First-principles data

H-covered Si(001)-2×1, with one P atom just under the site, reaction PH3(g) + H* → PH2* + H2(g) (exchange with a surface group; the two bonds swap partners) at a surface Si atom, 2.36 nm² cell | HSE06-D3(BJ)//r2SCAN+rVV10 (remark: not checked against measurements; its electronic state is in doubt) | pre-reaction adsorption energy, negative when bound: -0.33 eV | reaction energy ΔE, separated reactants → separated products: -0.37 eV | energy of reaction from isolated reactants to adsorbed products, before any product desorbs: -0.42 eV | energy of desorption of the gaseous product: 0.05 eV
reaction Ru(cymene)(tmm)* → Ru(CH2C(CH)CH2)(cymene)* + H* on Ru(0001) precovered with 5.0 H per nm², 1.59 nm² cell, cymene: p-cymene, tmm: trimethylenemethane | harmonic transition-state theory on rev-vdW-DF2 (remark: this method missed its lab check on clean surfaces' barriers; the search may have missed a lower arrangement of the layer; any barrier to entering the layer is left out; may be too fast, as any rise to the separated fragments isn't counted) | decadic logarithm of the reactive sticking coefficient at 300 °C in the absence of blocking by the layer: 0.0
Cl-modified Si(100) (1.7 Cl atoms/nm² added to the clean p(2×2) buckled-dimer surface), recoil ejection of SiCl from the surface, T = 0 K, supercell area 1.18 nm², outward normal recoil of the whole SiCl species, with its Si atom 1.93 Å deeper than the topmost atom and 3 Si–Si bonds to the surface | DFT-r2SCAN (remark: Bader's method divides the host's own bonds unreliably) | Bader charge on the kicked Si atom before the kick: 0.75 e | mean partial charge from Bader analysis on the silicon attached to it before momentum transfer: 0.19 e
amorphous In-Ga-Zn oxide (In:Ga:Zn = 5:1:3), In atom (bonded to 5 O; to 6 O without the defect; 3.76 Å from the defect) at an O vacancy (charge +2; the missing O was bonded to 1 Ga and 2 Zn; nearest metals Zn at 2.4 Å, Ga at 2.5 Å, Zn at 2.7 Å, Zn at 3.0 Å and Zn at 3.4 Å) | DFT-r2SCAN (remark: not checked against measurements; a learned potential made the glass; includes a lasting rearrangement of the glass; without the cell's charged background, about 0.2 eV higher per unit of positive charge; with the core hole its sign may differ) | In 1s XPS binding energy shift (initial-state approximation) referenced to the mean of all In sites in the defect-free film: -0.13 eV | In 1s BE shift (initial state only, same atom, defective minus pristine): -0.05 eV
amorphous InGaZnO4 (a-InGaZnO4), H atom (of a hydroxyl; nearest O at 0.992 and 1.69 Å; its O has Ga at 1.93 Å (which has 3 O), In at 2.62 Å (6 O)) at interstitial H (charge -1; as a hydroxyl; nearest metals Ga at 2.2 Å, Zn at 2.3 Å, Ga at 2.7 Å, Ga at 2.7 Å and In at 3.0 Å) | DFT-r2SCAN (remark: such values missed their lab check, which had only other elements; a learned potential made the glass; metals trap two of the electrons, and in HSE06 such forms are almost never as stable as charge +1) | electric quadrupole coupling constant C_Q of the ²H nucleus: 0.216 MHz | quadrupolar asymmetry parameter η_Q: 0.07
amorphous HfO2 with 6.7 OH per nm², SiH4 adsorbed, 1.19 nm² cell | ωB97M-V//r2SCAN+rVV10 (remark: not checked against measurements; one patch of a glass that a learned potential made) | molecular E_ads, negative for exothermic adsorption: -0.45 eV
gas-phase electron–TiF(OH)3 collision process yielding the Ti(OH)3⁺ fragment ion, a neutral F atom and 2 free electrons | r2SCAN-D4//ωB97X-D3(BJ) (remark: not checked against measurements) | thermochemical threshold at 0 K: 13.19 eV
molybdenum [Im-3m], vacancy-trapped helium, He coordinated by 14 Mo | RPBE on rescaled r2SCAN geometries (remark: not checked against measurements) | binding energy of interstitial helium to the vacancy excluding ZPE (positive for attraction): 3.69 eV | He–vacancy binding energy (relative to interstitial He, positive for attraction, with r2SCAN ZPE correction): 3.71 eV
Al2O3(0001) (α phase, clean surface), P atom (bonded to 3 H, and to Al of the surface) of intact adsorbed PH3, at a coverage of 0.73/nm² | HSE06 ΔSCF on r2SCAN+rVV10 geometries (remark: not checked against measurements) | XPS chemical shift of P 2p3/2 vs. P bonded to 3 H in PH3(g): 0.78 eV
an O vacancy in a stack of amorphous HfO2 between W(110) electrodes, 7.4 Å from the electrode's outer plane at interface 1, in the amorphous HfO2, at a site bonded to 3 Hf, 8.8×10¹³ per cm² | DFT-HSE06 (remark: one site in one model; only metastable here) | formal charge state of the defect at the electrode's E_F: 2 e | electrons donated by the defect to the electrode (Bader): 0.70 | d_min(Hf–Hf) across the vacancy: 3.37 Å
β-Si3N4(0001) with 6.0 OH and 6.0 NH per nm², H2O adsorbed on a full inhibitor layer of (dimethylamino)trimethylsilane (bound by SiMe3(NMe2) + H* → SiC3H9* + C2H7N; 2.0 per nm²), 1.50 nm² cell | ωB97M-V//r2SCAN+rVV10 (remark: r2SCAN+rVV10 missed its lab check on layers' densities and losses; the slab has a lower form) | molecular E_ads, negative for exothermic adsorption: -0.40 eV
elementary step Co(cyclo[CCHCHCHCH])(ads) → Co(ads) + cyclo[CCHCHCHCH](ads) on the Co(0001) surface | RPBE//rev-vdW-DF2 (remark: this method puts whole depositions too far uphill) | energy change of the surface reaction, each species adsorbed on its own: 0.57 eV